Calculated properties

r2SCAN+rVV10//rev-vdW-DF2 predicts that the reaction Ni(tmeda)Cl2* → Ni(CH3N(CH2)CH2CH2N(CH3)CH3)Cl2* + H* on Al/Ni-terminated NiAl(110) (tmeda: tetramethylethylenediamine) (remark: this method puts whole depositions too far uphill; may be bound too weakly, as this method favours another spin) has a reaction energy (each species adsorbed separately) of -0.09 eV.
r2SCAN+rVV10 gives dual cation-doped m-Hf₀.₅Zr₀.₅O₂ (P21/c) with Al on 6.25% and Ga on 6.25% of cation sites and charge-compensating vacancies on 3.12% of O sites (no applied stress, one SQS realization with cell contents Hf₁₄Zr₁₄Al₂Ga₂O₆₂) (remark: not checked against measurements) a mean optical permittivity of 4.56.
r²SCAN gives cubic carbon (C) (No. 227) (strained along the (110) plane normal, no lateral cell relaxation) a true tensile stress (at 18% tensile strain) of 113.4 GPa.
r2SCAN-D4//PBE0-D3(BJ) gives the gas-phase reaction InMe(NMe2)2 → In(NMe2)2 + Me (remark: not checked against measurements) a bond dissociation enthalpy at 298 K of 216.8 kJ/mol.
transition-state theory on rev-vdW-DF2//r2SCAN+rVV10 predicts that the reaction C6H6N* + H2O → aniline + OH* at a full inhibitor layer of aniline (bound by aniline → C6H6N* + ½ H2; 1.9 per nm²) on bare ruthenium(0001) (1.57 nm² supercell, gas pressure 10 Pa) (remark: r2SCAN+rVV10 missed its lab check on layers' densities and losses) has a log10 of the reverse rate constant in s⁻¹ (250 °C) of 12.7, a Arrhenius activation energy of desorption of the gaseous product (250 °C) of 2.70 eV, a log10 of the rate constant of desorption of the gaseous product in s⁻¹ (250 °C) of -6.3 and a log10 of the reaction probability per collision (250 °C) of -15.4.
ωB97M-V//r2SCAN+rVV10 gives the reaction SiHCl3 → SiCl3* + H* on a-SiO₂ in the dried state (surface concentration of free OH: 1.4/nm²) with Si sites that are strained and exposed (1.45 nm² surface unit cell) (remark: r2SCAN+rVV10 missed its lab check on barriers; one patch of a glass that a learned potential made; the slab has a lower form) an activation barrier (from the adsorbed state) of 0.78 eV and a transition-state energy (relative to the separated reactants) of 0.15 eV.
CCSD(T)//ωB97X-D3(BJ) predicts that gas-phase formation of the bare Lu⁺ ion via e⁻ + Lu(OH) → Lu⁺ + OH + 2e⁻ (remark: not checked against measurements) has a thermochemical threshold energy at 0 K of 11.27 eV.
r2SCAN+rVV10 predicts that the etch step (*NH)(*O)SiF2 + HF(g) + H2O(g) → (*O)SiF3···*NH2 + H2O(g) (HF adding across the Si-N back bond, with H2O as the proton's relay; once the site has reacted with 1 HF) on amorphous Si2N2O with 1.7 NH2, 3.4 OH and 3.4 NH per nm² (at the Si that starts bonded to F at 1.58, F at 1.60, O at 1.62 and N at 1.68 Å, 1.18 nm² cell) (remark: one patch of a glass that a learned potential made; one site of one small amorphous model; the surface is metastable, as it has a lower form) has a zero-point correction to the activation barrier (from the adsorbed state) of -0.03 eV, a zero-point correction to the transition-state energy (relative to the separated reactants) of 0.17 eV and a zero-point correction to the co-adsorption energy of both molecules before reaction of 0.20 eV.
r2SCAN+rVV10 predicts that the reaction Si-O + NH3 → Si-NH2 + H-O of one molecule with one Si-O bond in amorphous-phase MgSiO₃ (Si–O scission at a site chosen as representative, 1.61 Å bond, target Si bound to 4 O, leaving-group O shared by 1 Si and 3 Mg at 82°, 99° and 113° to the cleaved bond) (remark: this method missed its lab check on reaction energies; a learned potential made the glass; other bonds change too; the search is unsure in glasses with a metal; the attacked bond doesn't fully break) has a reaction energy (from the free gas and the empty glass, negative if favourable) of 1.37 eV.
HSE predicts that an O vacancy with added NH near the interface of amorphous SiO2 on amorphous InGaZnO4 (model 2) (1.7 Å into the amorphous SiO2 from interface 1) (remark: one site in one model; one charge is only metastable; the passivant doesn't stay bonded at the defect; includes a wider rearrangement of the stack; this method missed its lab check) has a transition level above valence band of amorphous InGaZnO4 (+4/+3) of -0.77 eV.
one-shot HSE06 on r2SCAN+rVV10 orbitals and geometries gives an unsupported 12-cation-layer (001) slab cleaved from ferroelectric o-HfO₂ (Pca21) (polar c axis, OH⁻ groups added to the positive face and H⁺ ions to the negative face, 1 of each per 26 Å² surface cell) (remark: not checked against measurements; rough, as the bare film leaves this phase) an energy change from the bare film (per pair of charges put on the faces, taking up H2O, negative if favorable) of -0.613 eV.
B2GP-PLYP-D3(BJ)//ωB97X-D3(BJ) gives gaseous CrBr4 (name: chromium tetrabromide) (remark: not checked against measurements) an anion vertical detachment energy of 4.46 eV.
ωB97M-V//ωB97X-D3(BJ) gives gaseous C7H7 (SMILES C1=CC2C=C[C]1C2) (remark: not checked against measurements) an adiabatic electron affinity of 0.65 eV.
HSE gives a native Zr interstitial (Zrᵢ) in monoclinic zirconia (No. 14) (charge +1, spin 1/2, about C1 symmetry, nucleus: Zr with 7 O at 2.06 to 2.33 Å and 1 Zr at 2.57 Å, 2.57 Å from the atom with the most spin) a net spin on the atom (in its Voronoi cell) of 0.055 electrons, a net s spin on the atom (in its PAW sphere) of 0.004 electrons and a net d spin on the atom (in its PAW sphere) of 0.042 electrons.
r2SCAN+rVV10 gives H adatom on clean Cu₂O(111) (0.81 adsorbates per nm²) (remark: not checked against measurements; distant slab atoms move, so it may depend on the cell's size; the surface is metastable, as it has a lower form) an adsorption energy (negative if bound) of -2.38 eV and an adsorption energy (against half a free H2 molecule) of -0.04 eV.
ωB97M-V//ωB97X-D3(BJ) predicts that gaseous SiF2I2 (name: difluorodiiodosilane) has a vertical ionization energy of 10.02 eV and an adiabatic ionization energy of 9.82 eV.
B2GP-PLYP-D3(BJ)//ωB97X-D3(BJ) gives the gas-phase dissociative electron attachment e⁻ + SiMe2(CF3) → SiMe2 + CF3⁻ (remark: not checked against measurements) a thermochemical threshold energy at 0 K of 1.04 eV.
r2SCAN on HSE06 geometries gives the N–Zn complex (N_{O}–Znᵢ) in wurtzite zinc oxide (No. 186) (charge +2, spin 1/2, about C1 symmetry, nucleus: Zn with 3 O at 1.88 to 2.04 Å, 1 N at 2.04 Å and 1 Zn at 2.51 Å, 2.04 Å from the atom with the most spin) (remark: the isotropic part lacks core polarization) an isotropic ⁶⁷Zn hyperfine coupling a of -17.8 MHz and an axial ⁶⁷Zn hyperfine coupling b (A∥ = a + 2b) of 2.28 MHz.
DD-PBE0 on r2SCAN geometries predicts that Sc dissolved interstitially in a-SiCN:H with 39% H (energetically preferred site of each cell, arithmetic mean over cells) (remark: not checked against measurements; the glass is a bond-switching model) has a transition level above valence band (+3/+1) of 1.24 eV and a transition level above valence band (+1/0) of 3.84 eV.
r2SCAN+rVV10 gives CF₃ on Si(100)-(2×1) where every dimer carries one OH on one atom and one H on the other, the OH always on the same side of the row (0.85 intact molecules per nm²) (remark: at best metastable, as a reacted form is lower in r2SCAN+rVV10; a bond of the surface opens) a shortest bond from adsorbate C to surface Si of 1.97 Å and a largest change in C-F bond length on adsorption of 0.050 Å.
ωB97M-V//ωB97X-D3(BJ) predicts that the gas-phase dissociation SeH(OMe) → Se(OMe) + H (remark: not checked against measurements) has a bond dissociation energy at 0 K of 2.92 eV.
ωB97M-V//ωB97X-D3(BJ) gives the gas-phase dissociation AlH3(OMe2) → AlH3 + Me2O (remark: not checked against measurements) a bond dissociation energy at 0 K of 0.96 eV.
rev-vdW-DF2 predicts that the Ni_Ru defect 4.2 Å beneath the CsCl-type RuSi(110) surface with mixed Ru/Si termination (remark: this method missed its lab check on pure metals) has a substitution energy (Ni taken from ferromagnetic solid Ni, Ru returned to solid Ru) of 1.00 eV.
ωB97M-V//ωB97X-D3(BJ) gives the appearance of Cl⁺ from gaseous RuHCl₂ under electron impact (co-products: RuHCl + 2 e⁻) (remark: not checked against measurements; a ground state's spin is unsure) a thermochemical threshold energy at 0 K of 16.80 eV.